Simulation summary

Compound & System & Functional & Remark & ΔW$_{sep}$ per solute atom (Rice-Wang), solute on the SiC fracture surface, negative for embrittlement [eV] \\
\hline
interstitial B at the coincidence interface of NiAl(110) with Si-terminated 3C-SiC(111) & one solute atom per 1.16 nm², matched at 10:14 surface cells, rotated by 10.9°, SiC strained by 1.4% and -0.6% & GGA-PBEsol & the same calculation in r2SCAN missed its lab check; an idealized interface, with no sites tried inside the SiC; a lower, rearranged form isn't counted; includes a transfer of charge that parted faces wouldn't have & -0.79 \\